DFT results

| Crystal | System | Functional | Remark | Result |
|---|---|---|---|---|
| amorphous Al2O3 with 7.2 OH per nm² | reaction O-H* + MoCl5 → O-MoCl4* + HCl at a full inhibitor layer of (dimethylamino)trimethylsilane (bound by SiMe3(NMe2) + H* → SiC3H9* + C2H7N; 2.7 per nm²), less one molecule per cell,, 1.11 nm² cell, gas at 10 Pa | transition-state theory on optB88-vdW//r²SCAN+rVV10 | not checked against measurements; one patch of a glass that a learned potential made; the slab has a lower form; with estimated vibrations | log10 of the net turnover frequency in s⁻¹ at 250 °C, neglecting competing reactions 4.1; log10 of the net turnover frequency in s⁻¹ at 400 °C, neglecting competing reactions 4.1; log10 of the net turnover frequency in s⁻¹ at 550 °C, neglecting competing reactions 4.0 |
| non-crystalline HfO<sub>2</sub> with 6.7 surface OH groups per square nanometer | reaction C3H7Cl2OSi* + H* → C3H8Cl2OSi at a full inhibitor layer of trichloro(propyl)silane (bound by Si(nPr)Cl3 + H* → SiC3H7Cl2* + HCl; 2.5 per nm²), surface cell area 1.19 nm² | transition-state theory on ωB97M-V//r²SCAN+rVV10 | r2SCAN+rVV10 missed its lab check on layers' densities and losses; one patch of a glass that a learned potential made; the loss may only thin the layer | log10 of the net turnover frequency in s⁻¹ at 150 °C, neglecting competing reactions -13.1; log10 of the net turnover frequency in s⁻¹ at 250 °C, neglecting competing reactions -7.0; log10 of the net turnover frequency in s⁻¹ at 350 °C, neglecting competing reactions -2.9; log10 of the net turnover frequency in s⁻¹ at 450 °C, neglecting competing reactions 0.1 |
| clean C54-TiSi<sub>2</sub>(001) surface | reaction HfCl4 → HfCl3* + Cl* at a full inhibitor layer of acetylacetone (enol) (bound by Hacac → C5H7O2* + H*; 2.6 per nm²), less one molecule per cell,, 1.57 nm² slab cell, gas phase at 10 Pa | transition-state theory on r²SCAN+rVV10 | not checked against measurements; from a constrained structure, not a true saddle; the product can fall back, so it assumes a further step that takes 1 s; the slab has a lower form; with estimated vibrations | log10 of the net turnover frequency in s⁻¹ at 150 °C, neglecting competing reactions -3.1; log10 of the net turnover frequency in s⁻¹ at 250 °C, neglecting competing reactions -2.5; log10 of the net turnover frequency in s⁻¹ at 350 °C, neglecting competing reactions -2.1 |
| non-crystalline InGaZnO<sub>4</sub> with 6.9 surface OH groups per square nanometer | reaction O-[C3H9Si]* + MoO2Cl2 → O-MoO2Cl* + [C3H9Si]Cl at a full inhibitor layer of (dimethylamino)trimethylsilane (bound by SiMe3(NMe2) + H* → SiC3H9* + C2H7N; 3.4 per nm²), 1.16 nm² slab cell, gas phase at 10 Pa | transition-state theory on optB88-vdW//r²SCAN+rVV10 | not checked against measurements; one patch of a glass that a learned potential made; the slab has a lower form; with estimated vibrations | log10 of the net turnover frequency in s⁻¹ at 250 °C, neglecting competing reactions -19.3; log10 of the net turnover frequency in s⁻¹ at 400 °C, neglecting competing reactions -15.5; log10 of the net turnover frequency in s⁻¹ at 550 °C, neglecting competing reactions -13.1 |
| methylated amorphous SiO<sub>2</sub> as a model for SiOCH, with 2.8 Si–CH<sub>3</sub> nm⁻² and 1.4 OH nm⁻² | reaction O-H* + SiMe2(C2H4CF3)(NMe2) → O-SiMe2(C2H4CF3)* + HNMe2 (SiMe2(C2H4CF3)(NMe2) = (dimethylamino)dimethyl(3,3,3-trifluoropropyl)silane), 1.45 nm² slab cell, gas phase at 10 Pa | transition-state theory on HSE06-D3(BJ)//r²SCAN+rVV10 | r2SCAN+rVV10 missed its lab check on sticking probabilities; one patch of a glass that a learned potential made; the slab may have a lower form | log10 of the net turnover frequency in s⁻¹ at 150 °C, neglecting competing reactions -0.3; log10 of the net turnover frequency in s⁻¹ at 250 °C, neglecting competing reactions -0.9; log10 of the net turnover frequency in s⁻¹ at 350 °C, neglecting competing reactions -1.3; log10 of the net turnover frequency in s⁻¹ at 450 °C, neglecting competing reactions -1.6 |
| clean (0001) surface of ruthenium | reaction HfCpCl3 → C5H4Cl3Hf* + H* (by C-H scission; HfCpCl3 = trichloro(cyclopentadienyl)hafnium) at a full inhibitor layer of butanethiol (bound by BuSH → C4H9S* + ½ H2; 5.7 per nm²), 1.57 nm² slab cell, gas phase at 10 Pa | transition-state theory on optB88-vdW//r²SCAN+rVV10 | not checked against measurements; from a constrained structure, not a true saddle; the final products' energy is unknown; the inhibitors move aside, over an unknown barrier; with estimated vibrations | log10 of the net turnover frequency in s⁻¹ at 150 °C, neglecting competing reactions -62.5; log10 of the net turnover frequency in s⁻¹ at 250 °C, neglecting competing reactions -50.9; log10 of the net turnover frequency in s⁻¹ at 350 °C, neglecting competing reactions -43.0 |
| bare TiN(100) slab | reaction [C6H4N3]* + MoCl5 → Cl* + [C6H4N3]MoCl4* at a full inhibitor layer of benzotriazole (bound by benzotriazole → C6H4N3* + ½ H2; 5.0 per nm²), 1.78 nm² slab cell, gas phase at 10 Pa | transition-state theory on r²SCAN+rVV10 | not checked against measurements; a structure isn't fully relaxed; from a constrained structure, not a true saddle; its electronic state is in doubt; the adsorbed precursor is ionized, so this holds only at about one per cell; the final products' energy is unknown; with estimated vibrations | log10 of the net turnover frequency in s⁻¹ at 250 °C, neglecting competing reactions -50.5; log10 of the net turnover frequency in s⁻¹ at 400 °C, neglecting competing reactions -39.8; log10 of the net turnover frequency in s⁻¹ at 550 °C, neglecting competing reactions -32.9 |
| non-crystalline TiO<sub>2</sub> with 4.1 surface OH groups per square nanometer | reaction MoCl5 → MoCl4* + Cl* at a full inhibitor layer of butanethiol (bound by BuSH + OH* → C4H9S* + H2O; 2.7 per nm²), 1.46 nm² slab cell, gas phase at 10 Pa | transition-state theory on HSE06-D3(BJ)//r²SCAN+rVV10 | not checked against measurements; from a constrained structure, not a true saddle; one patch of a glass that a learned potential made; the product can fall back, so it assumes a further step that takes 1 s; with estimated vibrations | log10 of the net turnover frequency in s⁻¹ at 250 °C, neglecting competing reactions -6.0; log10 of the net turnover frequency in s⁻¹ at 400 °C, neglecting competing reactions -6.0; log10 of the net turnover frequency in s⁻¹ at 550 °C, neglecting competing reactions -7.4 |